Simulation summary

rev-vdW-DF2 gives the band of the Si-H stretch of SiH bonded to three Si (one mode per cell) at the reacting site after the step BH3(g) + H* → BH2* + H2(g) (at a surface Ge atom next to Si) on H-passivated Si(001)-2×1 (2.4 nm² cell) (remark: not checked against measurements; the product may have lower forms) an infrared intensity per cell for polarization perpendicular to the surface of 10 km/mol.